We ran r2SCAN+rVV10 on TlGaCl₄ (P2₁/m, No. 11) and found that its theoretical energy band gap is 4.7 eV.
We ran r2SCAN+rVV10 on TiCl₄·5H₂O (C2/c, No. 15) and found that its volume is 12 Å^3/atom.